Calculated properties

the reaction Rh(CH2CHCHCH2)(Cp)* → Rh(Cp)* + CH2CHCHCH2* on Rh(211) precovered with 7.9 O per nm², 1.78 nm² cell / harmonic transition-state theory on optB88-vdW//rev-vdW-DF2 (remark: the same calculation in rev-vdW-DF2 missed its lab check on clean surfaces' barriers; the surface itself rearranges; the layer rearranges into a higher form than its reference, and a lower one may exist; only an estimate, as no saddle converged; may be too fast, as any rise to the separated fragments isn't counted) / log10 k$_{fwd}$ (s⁻¹) at 200 °C: 8.7 / log10 k$_{fwd}$ (s⁻¹) at 300 °C: 9.5 / log10 k$_{fwd}$ (s⁻¹) at 400 °C: 10.1 / log10(s$_{r}$) at 300 °C, with s$_{r}$ the reactive sticking coefficient without blocking by the layer: 0.0
non-crystalline Ga-Zn oxide of metal composition Ga:Zn = 1:5, O atom (bonded to 1 Ga and 3 Zn; 3.21 Å from the defect) at interstitial H (charge -1; as a hydroxyl; nearest metals Zn at 2.5 Å, Zn at 2.6 Å, Zn at 2.7 Å, Zn at 2.8 Å and Zn at 2.9 Å) / LAK on r²SCAN geometries (remark: such values missed their lab check; a learned potential made the glass; metals trap two of the electrons, and in HSE06 such forms are almost never as stable as charge +1; includes a lasting rearrangement of the glass) / ¹⁷O quadrupolar coupling constant C_Q: -1.96 MHz
C-type Y$_{2}$O$_{3}$, Y-site vacancy, yttrium site having 6 oxygen neighbours, mean distance 2.28 Å, excess of spin-up over spin-down worth 1 μB at charge 0 and 0 μB at charge -1 / DD-r²SCAN (remark: one charge is never the lowest (negative U)) / acceptor level (0/-) above E$_{v}$: 2.71 eV / acceptor level (0/-) below E$_{c}$: 4.10 eV
quartz-type GeO$_{2}$, Y atom occupying a Ge lattice site neighboring a N atom occupying an O lattice site, q = +1, S = 1/2, approximately C1 symmetry / HSE06 (remark: a lower, rearranged state exists) / summed spin population Σρ(Ge): 0.00 electrons / summed spin population Σρ(N): 0.69 electrons / summed spin population Σρ(O): 0.31 electrons / summed spin population Σρ(Y): 0.01 electrons
amorphous form of HfF$_{4}$, top Hf atom (originally bonded to 6 F) carrying 2 Me2amd (the surface has 2 F fewer; Me2amd = N,N'-dimethylacetamidinate), in-plane supercell area: 1.39 nm2 / r²SCAN+rVV10 (remark: a state may be metastable; one site of one small amorphous model) / atomic charge of Hf from Bader analysis: 2.71 e / sum of the Bader charges of the ligands: -0.96 e / outward displacement of the Hf atom: 0.36 angstrom / minimum Hf-surface bond length: 2.10 angstrom / N$_{b}$(Hf–surface), remaining: 4
Si$_{0.5}$Ge$_{0.5}$(100) surface whose Si–Ge dimers bear OH at Si and H at Ge, zigzagging across the row, recoil ejection of GeH from the surface, 8.068 eV outward normal kick, whole GeH moiety, anchored by 2 Ge-Ge and 1 Ge-Si back-bonds, Ge 2.09 Å below the highest atom, 1.22 nm² cell, 0 K, 1 trajectory / r²SCAN molecular dynamics / polar angle of the outgoing velocity as the Ge comes free: 29 degrees / in-plane E$_{k}$ of the Ge recoil as it escapes the surface: 0.24 eV / kinetic energy of the substrate when Ge clears the surface: 0.88 eV / displacement of the most displaced slab atom as the germanium atom clears the surface: 2.66 angstrom
pristine iridium (111) substrate, C atom (bonded to 3 H and Si; one of 2 alike) of intact adsorbed SiMe2Cl2, θ = 0.98 nm⁻² / r²SCAN ΔSCF on r²SCAN+rVV10 geometries (remark: not checked against measurements; at best metastable, as a reacted form is lower) / core-level C 1s binding-energy shift (relative to C bonded to 3 H and Si in gaseous SiMe2Cl2, after adding the adsorbate-free surface's work function): -1.04 eV / initial-state part of the C 1s shift (relative to C bonded to 3 H and Si in gaseous SiMe2Cl2, after adding the adsorbate-free surface's work function): 0.80 eV / final-state (screening) part of the C 1s shift (relative to C bonded to 3 H and Si in gaseous SiMe2Cl2, after adding the adsorbate-free surface's work function): -1.84 eV
non-crystalline In-Ga oxide of metal composition In:Ga = 1:5, O atom (bonded to 2 Ga at 1.81 to 1.83 Å) (the higher in coupling of 2 such), defect-free, melt-quenched sample 6 / r2SCAN (remark: such values missed their lab check; a learned potential made the glass) / ¹⁷O quadrupolar coupling constant C_Q: 5.62 MHz / quadrupolar asymmetry parameter η$_{Q}$: 0.69
α-cristobalite SiO2(101) with 4.9 single silanols per nm², reaction O-Ti(C5H5)(NMe2)2* + H2O → O-Ti(C5H5)(NMe2)(OH)* + HNMe2 (co-reactant's ligand exchange; following O-H* + TiCp(NMe2)3 → O-Ti(C5H5)(NMe2)2* + HNMe2; the grafted Ti is bonded to one O of the surface), 1.63 nm² cell / HSE06-D3(BJ)//r²SCAN+rVV10 with a ωB97M-V cluster correction (remark: not checked against measurements) / initial-state adsorption energy ΔE$_{ads}$ (negative if energetically favourable): -0.76 eV / reaction energy with reactants and products at infinite separation: -0.55 eV / energy of the adsorbed products relative to the separated reactants, prior to desorption: -0.45 eV / energy change on desorption of the product molecule (adsorbed → gas): -0.10 eV
otherwise uncovered (10$\bar{1}$0) surface of InN, reaction Al(CH3)3(g) + NH2* → NH(Al(CH3)2)* + CH4(g) (exchange with a surface group; the two bonds swap partners) at a surface In atom, H adsorbed on a neighbouring N atom, 1.61 nm² slab cell / transition-state theory on RPBE//r²SCAN+rVV10 (remark: not checked against measurements; the surface rearranged as it relaxed) / log₁₀ of the rate of crossing the barrier from the gas, per free site, in s⁻¹, at p = 1 Torr and T = 700 °C: -1.6 / log10 of the rate coefficient in s⁻¹ for crossing the barrier out of the adsorbed state at 400 °C: 3.2 / log10 of the rate coefficient in s⁻¹ for crossing the barrier out of the adsorbed state at 550 °C: 5.0 / log10 of the rate coefficient in s⁻¹ for crossing the barrier out of the adsorbed state at 700 °C: 6.3
amorphous In-Ga oxide (In:Ga = 2:1), O atom (bonded to 2 In and 1 Ga; to 2 In and 2 Ga without the defect; 2.08 Å from the defect) at an O vacancy with one H 2.6 Å away (charge -1; as H on metal; the missing O was bonded to 2 In and 1 Ga; the metals nearest to the vacant site are In at 1.4 Å, In at 1.9 Å, Ga at 2.2 Å, In at 3.4 Å and In at 3.4 Å) / HSE06 on r²SCAN geometries (remark: such values missed their lab check; a learned potential made the glass; metals trap two of the electrons, and in HSE06 such forms are almost never as stable as charge +1) / ¹⁷O quadrupolar coupling constant C_Q: 4.78 MHz
initially bare TiN(100), then modified (added O: 11.2 per nm²), recoil ejection of O from the surface, kick along the outward normal to the O atom, which has 2 O-Ti bonds to the surface and is outermost, 0.71 nm² cell at 0 K, one trajectory after a recoil of 10.04 eV / r²SCAN molecular dynamics / increase in potential energy at t = 67.96 fs: 8.43 eV
hexagonal Ru (space group P6$_{3}$/mmc, no. 194), decohesion at a (0001) layer of palladium atoms substituting for ruthenium, Γ_Pd = 3.95 nm⁻² (1 per 4 primitive 2D cells), cell charge q = 0, cleaved between atomic planes spaced by 2.13 Å / RPBE on rescaled r²SCAN geometries (remark: the same calculation in r2SCAN missed its lab check) / relaxed ΔW$_{sep}$ per Pd atom (bulk-to-surface E$_{seg}$, negative if embrittling): -0.93 eV / relative change in relaxed cleavage energy compared with the pristine crystal: -11.8 %
non-crystalline In-Zn oxide of metal composition In:Zn = 1:2, O atom (bonded to 1 In and 3 Zn; 3.33 Å from the defect) at an O vacancy holding two H (charge +2; as one H on metal and a hydroxyl; the missing O was bonded to 2 In and 1 Zn; nearest metals Zn at 1.9 Å, In at 2.0 Å, In at 2.0 Å, In at 3.2 Å and Zn at 3.9 Å) / HSE06 on r²SCAN geometries (remark: such values missed their lab check; a learned potential made the glass) / ¹⁷O quadrupolar coupling constant C_Q: 2.68 MHz
a-In–Ga–Zn–O with cation ratio In:Ga:Zn = 1:1:2, In atom (bonded to 4 O; 3.74 Å from the defect) at an O vacancy (charge +2; the missing O was bonded to 2 Ga and 1 Zn; nearest metals Zn at 2.6 Å, Ga at 2.9 Å, Ga at 3.0 Å, Zn at 3.1 Å and Zn at 3.2 Å) / r2SCAN (remark: such values missed their lab check, which had only other elements; a learned potential made the glass; includes a lasting rearrangement of the glass) / ¹¹⁵In quadrupolar coupling constant C_Q: 267 MHz / quadrupolar asymmetry parameter η$_{Q}$: 0.87
reaction Hf(N(CH3)2)(NH2)(Cp)* + H* → Hf(NH2)(Cp)* + HN(CH3)2* on Hf/N-terminated HfN(100) / harmonic transition-state theory on r²SCAN+rVV10//rev-vdW-DF2 (remark: the same calculation in rev-vdW-DF2 missed its lab check on barriers; the saddle is only one stage's, and another may be higher; DFT didn't follow the whole path) / log10 of the forward rate constant in s⁻¹ at 200 °C, per site at unit coverages: -10.1 / log10 of the forward rate constant in s⁻¹ at 300 °C, per site at unit coverages: -6.0 / log10 of the forward rate constant in s⁻¹ at 400 °C, per site at unit coverages: -3.1 / base-10 logarithm of the per-site reverse rate constant in s⁻¹ at 300 °C and unit coverages: 4.4